At the DFT-HSE06 level, Sn₈IF₃₁ [P4mm, tetragonal] shows a calculated band gap including spin-orbit coupling of 2.05 eV.
At the DFT-HSE06 level, Li4IrRe3O8F16 [Pmm2] shows a calculated band gap including spin-orbit coupling of 2.43 eV.
At the DFT-HSE06 level, AlGe₆VO₁₆ [Pmmm, orthorhombic] shows a calculated band gap including spin-orbit coupling of 2.38 eV.